Simulation summary

With r2SCAN, we obtain for monoclinic Sr2Au2Al3 (C2/m, #12) a spectral width of the hyperbolic regime of 0.00 eV and an average interband ε₂ between 800 and 2500 nm of 29.
Calculations on Hf3Ni2Zn3 (P-62m) with r2SCAN yield a shear elastic modulus of 43.2 GPa, an E of 117 GPa, a Poisson's ratio ν of 0.35, a calculated density of 10.9 g cm⁻³, a bulk modulus B of 134 GPa and a universal anisotropy factor AU of 1.5.
With r2SCAN, we obtain for orthorhombic Pd2CuAg5 (Pbam, #55) a L* of 81, an a* value of 3, a CIE b* of 9 and a CIE 1976 a,b chroma of 9.
With r2SCAN+rVV10, we obtain for monoclinic Cs2SnSeS2 (C2/m, #12) an energy above the ground-state hull of 0.0 meV per atom, an E_coh per atom of 3.46 eV/atom, a calculated density of 3.98 g cm⁻³ and a formation energy with SOC of -1.147 eV/atom.
With r2SCAN+rVV10, we obtain for monoclinic TlCrHfSe4 (P2/m, #10) a nearest-neighbour bond length d(Cr–Se) of 2.57 angstrom, a nearest-neighbour bond length d(Hf–Se) of 2.64 angstrom and a nearest-neighbour bond length d(Tl–Se) of 3.25 angstrom.
With r2SCAN, we obtain for the 193Ir Mössbauer spectrum of NiIr2Ge3 (R-3c) a δ(Ir) relative to metallic Ir of 0.19 mm/s.
With r2SCAN+U+rVV10, we obtain for rhombohedral Fr3Co2Br8 (R-3m, #166) an unsigned on-site spin magnetic moment (Co, w/ SOC) of 2.50 μ_B and a total spin moment (SOC included) of 5.02 μB per formula unit.
With r2SCAN+U, we obtain for triclinic Li2MgFeF6 (P1, #1) a Vzz(Mg) of 0.36 ×10²¹ V/m², a magnesium electric field gradient (EFG) asymmetry parameter of 0.35, a size of the Mg NMR quadrupolar coupling CQ of 1.75 MHz, a max. NQR freq. (Mg) of 0.515 MHz, a Vzz(Fe) of 18.8 ×10²¹ V/m² and an iron electric field gradient (EFG) asymmetry parameter of 0.01.
With r2SCAN+rVV10, we obtain for La4AsS3 (Pm-3m) a formation enthalpy of -2.3 eV/atom.
Calculations on monoclinic CoInF5 (C2/c, #15) with r2SCAN+U yield an elastic constant C44 of 33.8 GPa, an elastic constant C55 of 64.9 GPa, an elastic constant C66 of 20.0 GPa, an elastic constant C15 of 65.5 GPa, an elastic constant C25 of -25.9 GPa and an elastic constant C35 of -18.4 GPa.
With r2SCAN+rVV10, we obtain for GaC4N2H4I3 (P-1) a me* (18° from [1−1−1]) of 4.8 m0, a me* (14° from [1−11]) of 10 m0 and a me* (29° from [110]) of 26 m0.
Calculations on cubic NpMn2 (Fd-3m, #227) with r2SCAN yield a reflectance trough wavelength of 420 nm and a minimum reflectance of the dip of 51 %.
Calculations on monoclinic NiPd8Ga2 (C2/m, #12) with r2SCAN yield a formation enthalpy of -0.3 eV/atom.
With r2SCAN, we obtain for monoclinic CoRhPd4 (C2/m, #12) a n(Co 3d) per atom summed over filled states of 7.6, a cobalt 3d band centre (filled states only, Fermi level at zero) of -2.91 eV, a n(Rh 4d) per atom summed over filled states of 8.2, a rhodium 4d band centre (filled states only, Fermi level at zero) of -2.63 eV, a n(Pd 4d) per atom summed over filled states of 9.3 and a palladium 4d band centre (filled states only, Fermi level at zero) of -2.97 eV.
With r2SCAN, we obtain for trigonal NaZnRhF6 (P-31c, #163) a r2SCAN band gap before spin-orbit correction of 2.79 eV.
Calculations on monoclinic Y4N2Se2S (C2/m, #12) with r2SCAN yield an effective hole mass along a direction tilted 8° from the normal to the a–b plane of 0.47 m0, a mh* along b of 1.2 m0 and an effective mass of holes at 8° to the a-axis of 4.3 m0.